DFT results

Task: estimate the r2SCAN+D3(BJ) result for Bi2 In2 S5 (P3̄m1, No. 164) (on the lattice of In2Bi2Se5).
Answer: mean distance to the nearest neighbour 2.798 Å and mean distance from the S site to its first shell of neighbours 2.871 Å

Q: What does DFT-r2SCAN give for 4H-SiC (+3% biaxial strain in the (10-10) plane, other dimensions held)?
A: The mean distance to the nearest neighbour is 1.903 Å, the shortest distance from Si to its first shell of neighbours is 1.902 Å and the longest distance from Si to its first shell of neighbours is 1.947 Å.